Simulation summary

When Ba2 Ge4 In1 Mg3 (space group P-4m2) is calculated with r²SCAN, the optical dielectric constant (real part, 633 nm) is 12 and the imaginary dielectric function ε2(633 nm) is 16. We ran r²SCAN on Au3 Cu2 In1 (space group Cmmm) and found that its free-carrier plasma frequency is 8.01 eV, its RMS Fermi velocity is 11.8 ×10⁵ m/s, its λ × ρ0 is 9.23 ×10⁻¹⁶ Ω m², its minimum plasma energy ħω_p is 7.93 eV, its maximum plasma frequency is 8.16 eV and its ρ0λ along the best axis is 8.77 ×10⁻¹⁶ Ω m². We ran r²SCAN on Na2 O7 Se2 (space group P-1) and found that its elastic stiffness C45 is 2.1 GPa, its elastic stiffness C46 is -2.2 GPa and its elastic stiffness C56 is 4.2 GPa. When ZrAuIn (space group F-43m) is calculated with HSE06, the calculated energy gap is 0.68 eV.